At the r²SCAN level, Ca5Ag2Sn5 (C2/m) shows an absorptive part of the interband relative permittivity at 0.5 eV of 37, an absorptive part of the interband relative permittivity at 0.75 eV of 24, an absorptive part of the interband relative permittivity at 1 eV of 22, an absorptive part of the interband relative permittivity at 1.25 eV of 15, an absorptive part of the interband relative permittivity at 1.5 eV of 10 and an absorptive part of the interband relative permittivity at 2 eV of 15. According to r²SCAN, La$_{2}$Pd$_{3}$Si$_{2}$ (C2/m) has a Re ε$_{r}$ at 633 nm wavelength of -0.50 and an imaginary relative permittivity (2nk) at 633 nm of 18.